Calculated properties

Q: What does HSE06 give for Ca on Al's site next to Si on Al's site in α-Al2O3 [R-3c] (charge +1, spin 1/2, about C1 symmetry, nucleus: O with 3 Al at 1.86 to 1.94 Å, 1 O at 2.12 Å and 1 Ca at 2.13 Å, 2.12 Å from the atom with the most spin)?
A: The p-orbital spin population in the atom's PAW sphere is 0.365 electrons.

Task: estimate the rev-vdW-DF2 result for CH₃C(O)CHC(CH₂)O on Si-terminated IrSi(011) (cell axes b < a < c) pre-covered with 15.3 Si/nm² (lateral cell area: 1.57 nm²) (remark: the surface itself rearranges; an adsorbed state may be short-lived; the layer is metastable).
Answer: shortest C–Si bond length between adsorbate and surface 1.94 Å, shortest O–Si bond length between adsorbate and surface 1.68 Å, longest C-C bond length in the adsorbate 1.52 Å and length of the longest C-O bond within the adsorbed species 1.47 Å

Task: estimate the HSE06-D3(BJ)//r²SCAN+rVV10 with a CCSD(T) cluster correction result for the etch step (*O)3Si(OH) + HF(g) + HF(g) → (*O)2SiF(OH) + *OH + HF(g) (HF breaking the Si-O back bond, with a second HF as the proton's relay) on a-SiO₂ with 2.1 OSiMe3/nm² and 2.1 OH/nm² (at the Si atom initially coordinated to four O atoms at 1.60, 1.61, 1.62 and 1.65 Å, breaking the 1.60 Å bond, 1.45 nm² supercell) (remark: r2SCAN+rVV10 missed its lab check on barriers; a better way to the gas may need less; a higher saddle may lie on the way; one patch of a glass that a learned potential made; one site of one small amorphous model).
Answer: overall barrier height (greatest energy of any state above any preceding one, desorption steps included) 1.67 eV

Q: What does PBEsol ΔSCF on r²SCAN+rVV10 geometries give for a surface Ga atom (bonded to 3 O, and to N of the adsorbate; level with the adsorbate-free surface's top heavy atom; Ga-O 1.82 to 1.95 Å, Ga-adsorbate N 2.01 Å) beside reacted SiMe2(NMe2)2 (split into C4H12NSi (on Ga and O) and C2H6N (on Ga)) on bare β-Ga2O3(010) (coverage 0.73 per nm²) (remark: its lab check passed, but had no case like this; the surface is metastable, as it has a lower form; other products may be lower)?
A: The E_B(Ga 2p3/2) − E_B(substrate Ga 2p3/2) is 0.67 eV.

Q: What does rev-vdW-DF2//r²SCAN+rVV10 give for the reaction Si-H* + InMe2(dmp) → Si-InMe(dmp)* + CH4 (ligand exchange on a hydrogen-ended surface; dmp = 3-dimethylaminopropyl) on 2×1-reconstructed Si(100) surface with each dimer atom capped by a single hydrogen atom (lateral cell size 1.18 nm²) (remark: not checked against measurements; includes a rearrangement after desorption)?
A: The energy of desorption of the volatile reaction product is -0.11 eV.

Q: What does PBE0-D3(BJ)//ωB97X-D3(BJ) give for the reactant complex of the gas-phase protolysis Al(CH3)3 + CH3C(O)OH → Al(CH3C(O)O)(CH3)2 + CH4 (singlet) (remark: not checked against measurements)?
A: The H(298 K) − ΣH(free reactants, 298 K) is -91.6 kJ/mol.

Task: estimate the LC-ωPBE result for a Si dangling bond back-bonded to three O atoms near the SiO₂/Si(001) interface (3.1 Å into the amorphous SiO2 from interface 1, total charge 0, reaction: Si• + NH3 → Si-NH2 + H) (remark: one path at one site in one model; the bonds that change differ from those named; not checked against measurements).
Answer: E_TS − E(DB⁰) − E(NH₃, gas) 0.26 eV

Task: estimate the PBEsol ΔSCF on r²SCAN+rVV10 geometries result for a surface Al atom (bonded to 3 N, and to Cl of the adsorbate; 0.1 Å below the adsorbate-free surface's top heavy atom) beside reacted SiHCl3 (split into Cl2HSi (on Al and N) and Cl (on Al)) on pristine AlN (10-10) facet (coverage 1.08 × 10¹⁴ cm⁻²) (remark: its lab check passed, but had no case like this; its calibration, in a metal, may not carry over; other products may be lower).
Answer: Al 2p3/2 core-level binding energy (CLBE, from the surface's pre-adsorption vacuum level, aligned to one measured peak) 77.93 eV

Task: estimate the HSE06+D3(BJ)//r²SCAN+rVV10 result for a 4-atom Fe cluster on hydroxylated monoclinic HfO₂(-111), with 2.3 terminal OH and 2.3 bridging OH per nm² (prior to any reaction with the substrate) (remark: the same calculation in r2SCAN+rVV10 missed its lab check).
Answer: energy difference between heaped or upright and flat-lying structures (former minus latter) 0.53 eV

Q: What does transition-state theory with Eckart tunneling on r²SCAN-D4//ωB97X-D3(BJ) give for the gas-phase conversion of RuCl₂(CO)₃ to Ru(HCOO)Cl(CO)₃ via protonolysis by HCOOH with release of HCl (remark: the same calculation in ωB97M-V missed its lab check on rates; overstated, as the saddle lies below the reactants)?
A: The log10 k at 100 °C (high-pressure limit, k in cm³ molecule⁻¹ s⁻¹) is -10.3, the log10 k at 200 °C (high-pressure limit, k in cm³ molecule⁻¹ s⁻¹) is -11.2, the log10 k at 300 °C (high-pressure limit, k in cm³ molecule⁻¹ s⁻¹) is -11.9 and the log10 k at 400 °C (high-pressure limit, k in cm³ molecule⁻¹ s⁻¹) is -12.3.

Q: What does harmonic transition-state theory on r²SCAN+rVV10//rev-vdW-DF2 give for the reaction Rh(acac)(cod)* + O* → Rh(CH3C(O)CHC(CH2)O)(cod)* + OH* on Rh(100) (acac: acetylacetonate, cod: 1,5-cyclooctadiene) (remark: the same calculation in rev-vdW-DF2 missed its lab check on barriers; a bond is so stretched that an adsorbate may be little more than its pieces)?
A: The base-10 logarithm of the per-site reverse rate constant in s⁻¹ at 300 °C and unit coverages is 1.6.

Q: What does r²SCAN+rVV10//rev-vdW-DF2 give for the reaction Ni(CH2CHCH2)(Cp)* → Ni(cyclo[CCHCHCHCH])(CH2CHCH2)* + H* on Ni/Si-terminated NiSi(111) precovered with 7.8 Ni per nm² (lateral cell area: 1.16 nm²) (remark: the same calculation in rev-vdW-DF2 missed its lab check on clean surfaces' barriers; it binds differently on the clean surface)?
A: The transition-state energy relative to that on the clean surface, both referenced to the gas phase is -2.56 eV.

Q: What does PBE0-D3(BJ) on r²SCAN+rVV10 geometries give for one Kr atom in TiSi₂O₆ (amorphous) (at one cell's bottleneck, in a ring of 3 Ti, 4 Si and 7 O atoms, centred 2.19 Å from the nearest atom of the undisturbed glass, closest contact Kr to O 2.66 Å) (remark: not checked against measurements; a learned potential made the glass)?
A: The permeation barrier (highest point on the lowest-barrier path through the glass, relative to the free gas) is 2.07 eV.

Q: What does RPBE on r²SCAN geometries give for Ge on Si's site in NbSi2 [P6222] (remark: not checked against measurements)?
A: The Ge impurity formation energy, referenced to bulk Ge and bulk Si is 0.44 eV.

Q: What does rev-vdW-DF2 give for the surface step Ru(CO)₅* + O* → Ru(CO)₄* + CO₂* on an Ru(0001) slab carrying 5.0 preadsorbed O atoms per nm² (lateral cell area: 1.59 nm²) (remark: this method missed its lab check on clean surfaces' barriers; a ligand is bound by another atom than usual; an adsorbed state may be short-lived; the barrier may be far too high, as the path may not begin at the reactant's lowest pose)?
A: The energy barrier measured from the isolated adsorbed reactants is 2.33 eV.

Task: estimate the PW6B95-D3(BJ)//ωB97X-D3(BJ) result for the gas-phase abstraction Ti(N(CH3)2)2Cl2 + NH2 → Ti(CH3NCH2)(N(CH3)2)Cl2 + NH3 (remark: the same calculation in ωB97M-V missed its lab check on transition metals' reaction enthalpies).
Answer: 298 K reaction enthalpy -127.6 kJ/mol

Q: What does harmonic transition-state theory on optB88-vdW//rev-vdW-DF2 give for the surface step MoOF₄* + B* → MoOF₃* + BF* on an Mo(110) slab carrying 23.2 preadsorbed B atoms per nm² (lateral cell area: 1.12 nm²) (remark: the same calculation in rev-vdW-DF2 missed its lab check on clean surfaces' barriers; the barrier may be too high, as the path starts above the reactants' lowest state; the barrier may be too low, as DFT didn't follow the whole path; DFT didn't follow the whole path; may be too fast, as any rise to the separated fragments isn't counted)?
A: The log10 of the forward reaction rate per site in s⁻¹ at unit coverages and 200 °C is 4.5, the log10 of the forward reaction rate per site in s⁻¹ at unit coverages and 300 °C is 6.0 and the log10 of the forward reaction rate per site in s⁻¹ at unit coverages and 400 °C is 7.0.

Q: What does r2SCAN give for WC [#187] (WC-type, [0001] tension under a constant hydrostatic pressure of 4 GPa, other stress components relaxed, stress and strain relative to the hydrostatic state) (remark: past the first instability in r2SCAN)?
A: The volumetric strain at a tensile strain of 30% is 18.6 %, the volumetric strain at a tensile strain of 32.5% is 19.9 % and the volumetric strain at a tensile strain of 35% is 20.9 %.

Task: estimate the r²SCAN+rVV10 result for an Au dopant on a Bi site in tellurobismuthite (Bi₂Te₃) (remark: this charge state isn't settled).
Answer: Bader charge of the Au atom in charge state +2 -0.17 e, Bader charge of the Au atom in charge state 0 -0.16 e and Bader charge of the Au atom in charge state -2 -0.26 e

Task: estimate the r²SCAN+rVV10 result for the etch step Cl2(g) → Cl (on 1 In and 1 O) + Cl (on 2 In), with the surface's In-O parted (Cl2 breaking its Cl-Cl bond) on clean (111) face of In₂O₃ in the bixbyite structure (1.78 nm² slab model).
Answer: TS bond distance of the Cl–Cl bond cleaved in the reaction 2.35 Å

Task: estimate the PBEsol result for the band of the Mo-O stretch of O bonded to three La and Mo (mixed with the symmetric La-O stretch of O bonded to three La and Mo; one mode per cell) at the reacting site after the step O-H* + MoO2Cl2 → O-MoO2Cl* + HCl on hydroxylated hexagonal La2O3(0001), with 10.0 OH per nm² (1.2 nm² cell) (remark: not checked against measurements; one of several forms of this termination; the product may have lower forms; rough, from few k-points).
Answer: in-plane infrared intensity I_x + I_y per cell 150 km/mol

Q: What does PBE0-D3(BJ)/SMD//B3LYP-D4 with 12 explicit outer waters give for the aqueous-phase ligand substitution step [Hf(OH)₆]²⁻ + C₆H₆O ⇄ [Hf(C₆H₅O)(OH)₅]²⁻ + H₂O (ligand, in any protonation state: phenolate) (remark: not checked against measurements, and ωB97M-V/SMD's mean absolute error on binding constants is 2.5 log units; a structure keeps a stray imaginary mode)?
A: The decadic logarithm of K_eq at 25 °C is 5.1.

Task: estimate the RPBE result for Ta replacing Al at the coincidence interface of NiAl(110) with O-terminated α-quartz SiO₂(0001) (areal solute density 1/1.74 nm⁻², commensurate 15:8 surface cells, θ = 30°, ε(SiO₂) = 2.9%, 0.8%) (remark: the same calculation in r2SCAN missed its lab check; an idealized interface, with no sites tried inside the SiO2; the partner has distorted; the fracture surfaces are metastable; the conductor would break within itself first; the bare oxygen-rich face may have a lower form).
Answer: Rice-Wang change in cleavage work per impurity atom (negative when embrittling), impurity left on the NiAl side of the cleaved interface 0.70 eV

Q: What does TASK on r²SCAN+rVV10 geometries give for a polar Pca2_1 Hf₀.₅Zr₀.₅O₂(001) slab between the (110) faces of two tungsten electrodes shorted together (8 cation planes thick, ordered alloy, bcc W strained to fit the film, abrupt single-domain model, polarization counted from cubic fluorite, with 1/6 O removed for each outermost cation at its top interface, at the bottom electrode) (remark: the same calculation in r2SCAN+rVV10 missed its lab check; includes any change in the interface's bonding)?
A: The change in electron Schottky barrier height on polarization reversal (P away from minus toward the electrode) is -0.53 eV.

Task: estimate the harmonic transition-state theory on rev-vdW-DF2 result for the Co(CO)₃* fragmentation step giving Co(CO)₂* + CO* on a CoAl(110) slab with an Al/Co mixed termination (remark: this method missed its lab check on barriers; a ligand is bound by another atom than usual; an earlier saddle may be higher).
Answer: base-10 logarithm of the per-site reverse rate constant in s⁻¹ at 300 °C and unit coverages 4.3

Q: What does PBEsol give for the band of the symmetric N-H stretch of hydrogen-bonded NH2 bonded to Si (one mode per cell) at the reacting site after the step Ru(dmbd)(CO)3 → Ru(dmbd)(CO)2* + CO (dmbd = 2,3-dimethylbutadiene) on β-Si3N4(0001) with 6.0 NH2 and 6.0 NH per nm² (1.5 nm² cell) (remark: the product may have lower forms)?
A: The average length of the bonds undergoing the stretching vibration is 1.021 Å.

Task: estimate the HSE06 result for Zn on C's site in C [Fd-3m] (charge +1, spin 3/2, about Td symmetry, nucleus: C with 3 C at 1.50 Å and 1 Zn at 1.82 Å, with the most spin, mean of 4 alike).
Answer: isotropic ¹³C hyperfine coupling constant 17.8 MHz, b(¹³C) (where A∥ = a + 2b) 15.9 MHz, Voronoi spin population of the atom 0.393 electrons, local s-channel spin population (PAW-sphere projection) 0.016 electrons and p-orbital spin population in the atom's PAW sphere 0.263 electrons

Task: estimate the binary-encounter-Bethe (BEB) theory on G0W0 levels//ωB97X-D3(BJ) result for gaseous pyrimidine (remark: not checked against measurements).
Answer: electron ionization (EI) cross-section peak energy 78 eV

Q: What does r²SCAN+rVV10 give for a short-circuited metal-insulator-metal stack (metal: Mo(110), insulator: wurtzite Al₀.₆₇Sc₀.₃₃N(0001)) (8 cation planes thick, ordered alloy with zigzag chains of the rarer cation, bcc Mo strained to fit the film, single domain, with 1/3 O added for each outermost cation at its top interface, polarized away from the top interface) (remark: not checked against measurements; an interface reacted)?
A: The polarisation perpendicular to the film for its central atomic structure at E = 0, relative to the h-BN-like layered phase is 106.9 μC cm⁻², the electric flux density at the center of the film is 106.9 μC cm⁻² and the ε_zz at the film center (relative to bulk at the same in-plane lattice) is 0.1 %.

Q: What does G0W0@r²SCAN + r²SCAN relaxation energies give for an In dopant on a La site in rhombohedral LaAlO₃ [#167] (remark: r2SCAN misplaces the host's 4f levels; the host's gap may be too narrow; not converged with the cell's size; not checked against measurements)?
A: The trap level E_t − E_v (0/2−) is 3.59 eV.

Task: estimate the RPBE//r²SCAN+rVV10 result for the etch step *Ga + *SbH2 + HF(g) → *Ga-F + SbH3(g) (HF turning SbH2 into SbH3; once the site has reacted with 2 HF) on clean GaSb(110) slab (A = 1.58 nm² per surface cell) (remark: not checked against measurements; a better way to the gas may need less; a higher saddle may lie on the way; the reference surface relaxed to a lower form).
Answer: overall barrier height with desorption, max(E_j − E_i) for state j after state i 1.03 eV

Q: What does r2SCAN give for a Ba dopant on a Ta site in Ta₃N₅ [#63] (Wyckoff position 4c, coordinated by 6 N at an average distance of 2.08 Å)?
A: The d_NN(Ba–N) at q = +1 is 2.61 Å, the Ba off-site displacement, q = +1 is 0.85 Å, the d_NN(Ba–N) at q = -1 is 2.41 Å, the Ba off-site displacement, q = -1 is 1.80 Å, the d_NN(Ba–N) at q = -3 is 2.42 Å and the Ba off-site displacement, q = -3 is 2.03 Å.